reaction Mo(CH2CHCH2)Cp(CO)2* → Mo(CH2CCH2)Cp(CO)2* + H* on Mo(321) by harmonic transition-state theory on rev-vdW-DF2 (remark: this method missed its lab check on barriers; the barrier may be too low, as DFT didn't follow the whole path; the barrier may be far too high, as the path may not begin at the reactant's lowest pose) -> log10 of the forward rate constant in s⁻¹ at 200 °C 4.5, log10 of the forward rate constant in s⁻¹ at 300 °C 6.1, log10 of the forward rate constant in s⁻¹ at 400 °C 7.1, log10 of the reverse reaction rate per site in s⁻¹ at unit coverages and 300 °C 1.4, log10 of the reactive sticking probability at 300 °C 0.0
reaction Ru(dmbd)(CO)3* → Ru(dmbd)(CO)2* + CO* on Ru(0001), dmbd: 2,3-dimethylbutadiene by harmonic transition-state theory on rev-vdW-DF2 (remark: this method missed its lab check on barriers; a ligand is bound by another atom than usual) -> log10 of the forward rate constant in s⁻¹ at 200 °C 10.1, log10 of the forward rate constant in s⁻¹ at 300 °C 10.6, log10 of the forward rate constant in s⁻¹ at 400 °C 10.9